Calculated properties

Zr3TaC2N2 in R-3m, (11-20) slab, 6.4 Å film | HSE06 hybrid DFT | theoretical energy band gap: 0.00 eV
BaSr4Ca8 in C2/m, (100) slab, 6.3 Å film | DFT-LDA (remark: doubtful: it includes the strain energy of another functional's geometry) | E_surf: 0.76 J m-2
Ca2W2N5 in C2/m, (110) surface, 14.0 Å film | rMS-RPBEl (remark: doubtful: it includes the strain energy of another functional's geometry) | E_surf: 1.03 J m-2
BeZnS2 in Cm | BEEF-vdW | atomic volume: 17.5 A^3/atom
Ba2Ga3Al in Fmmm, neutral point defect Ba_i, 24-atom cell, from the pure elements | DFT (PBEsol) | formation enthalpy: 1.28 eV
MgAgBi in P4/nmm, (001) surface, 6.9 Å film | DFT (PBEsol) | E_surf: 0.35 J m-2
Ba3LiZn2Cd3Ga6 in C2 | optB88-vdW (remark: doubtful: it includes the strain energy of another functional's geometry) | heat of formation: -0.41 eV atom⁻¹
LaRhSiN in P4/nmm | r2SCAN meta-GGA | atomic volume: 16.4 A^3/atom
VB3 in C2/m | r2SCAN meta-GGA | atomic volume: 7.7 A^3/atom
Hf2InB2 in Cmmm, (110) slab, 6.1 Å film | MS0 | workfunction: 3.58 eV
Cu2CdSiS4 in Pmn21, Pt substituting for Cd, 1 in 4 | DFT (PBEsol) | substitution energy E_sub: 1.98 eV
FeCo2Pt3Ni2 in P4mm | SevenNet-0 (machine-learned potential) | bulk modulus B_0: 190 GPa
AgCuNiSn in R-3m, neutral point defect V_Sn (next to 6 Cu and 2 Ni), 32-atom cell | r2SCAN meta-GGA | avg. 1NN radial relaxation around the defect (+ outward, − inward): -0.394 Å | maximum atomic displacement in the host lattice: 2.652 Å
Pd12CuSb3 in P4/mmm, neutral point defect V_Pd (site 5 of 5), 32-atom cell, from the pure elements | DFT (PBEsol) | formation enthalpy: 0.93 eV
Co3NiGe8 in C2, neutral point defect Ge_i, 36-atom cell, from the pure elements | SOGGA (remark: doubtful: it includes the strain energy of another functional's geometry) | formation enthalpy: 2.21 eV
K2PtC6N6 in P-31m, point defect Ge_C, 1 in 18 | HISS | theoretical maximum bandgap in the neighbourhood of the Fermi energy: 4.688 eV | theoretical energy gap between occupied and unoccupied states: 4.688 eV
Ca2CoPt3Si4 in P-4m2, neutral point defect V_Si (site 2 of 3), 30-atom cell, from the pure elements | MACE-MPA-0 (machine-learned potential) | formation enthalpy: 1.02 eV
PtAg3 in Pm-3m, point defect Bi_Ag, 1 in 24 | DFT (PBEsol) | substitution energy E_sub: -0.37 eV
Mg3Y4Ir in P4/mmm, neutral point defect Y_Ir, 32-atom cell | HSE06 hybrid DFT | mean density of states in a window of roughly ±0.4 eV centred on E_F: 0.685 states/eV per atom
cubic potassium metatantalate, point defect Ir_Ta, 1 in 7 | r2SCAN meta-GGA | total magnetic moment per cell: 2 μB | maximum local spin moment: 1.070 μB
SrGeF in C2/m | HSEsol | theoretical energy band gap: 1.03 eV
PbF3, (001) film, about 9 Å thick, with Cl for the outermost F | MVS | IP: 8.05 eV
TiSb3P in Pm | DFT (PBEsol) | mean density of states in a window of roughly ±0.4 eV centred on E_F: 0.627 states/eV per atom | maximum zone-centre phonon frequency ω_max of the modelled cell: 335.8 cm-1
Sc2ZrAl6 in P6/mmm, (10-10) surface, 13.3 Å film | r2SCAN meta-GGA | workfunction: 4.33 eV
Mg5Zn in P-6m2, (11-20) slab, 4.7 Å film | HSE06 hybrid DFT (remark: doubtful: it includes the strain energy of another functional's geometry) | E_surf: 0.79 J m-2
Cs2NaTiBr6 in Fm-3m, (110) slab, 7.7 Å film | DFT-LDA (remark: doubtful: it includes the strain energy of another functional's geometry) | E_surf: 0.27 J m-2
ZrTi5C6 in C2/m, neutral point defect V_Ti (site 2 of 3), 36-atom cell, from the pure elements | PET-MAD-S 1.6 (machine-learned potential) | formation enthalpy: 8.97 eV
Ba2Ag4Zn3Ga in C222 | r2SCAN-L | mean density of states in a window of roughly ±0.4 eV centred on E_F: 0.521 states/eV per atom
cotunnite-type calcium dihydride | r2SCAN meta-GGA | theoretical energy band gap: 3.50 eV
CrAlF6 in P-31c, neutral point defect V_F, 48-atom cell | DFT (PBEsol) | total magnetic moment per cell: 19 μB | maximum local spin moment: 3.072 μB
W2Ru5Ir in I4/mmm, neutral Ru vacancy (next to 8 Ru and 4 W), 32-atom cell, from the pure elements | HSE06 hybrid DFT (remark: doubtful: it includes the strain energy of another functional's geometry) | formation enthalpy: 3.27 eV
Fe7PtNi6 in P4/mmm | HSE06 hybrid DFT (remark: doubtful: it relaxed to a cell whose proportions differ from the given one's by over 8%) | mean density of states in a window of roughly ±0.4 eV centred on E_F: 0.344 states/eV per atom | spin polarisation of the electronic states near the Fermi level: -35.14 % | maximum local spin moment: 3.455 μB